First-principles data

Ga2AlN3 (gallium aluminum nitride) (No. 6), neutral nitrogen vacancy (VN) (site 3 of 6), vs. pure elements, 24 atoms/cell by r²SCAN → formation enthalpy 4.26 eV
SrZrN2 (Imma) by MACE-MPA-0 (machine-learned potential) → mean atomic volume 14.7 Å3/atom
LaZnF5 (lanthanum zinc fluoride) (No. 15), neutral interstitial copper (Cu_i), vs. pure elements, 28 atoms/cell by r²SCAN → formation enthalpy 3.21 eV
intermetallic Ir3CuAl4(110) surface (No. 123), slab thickness = 10.5 Å by r²SCAN → specific surface energy 1.88 J m-2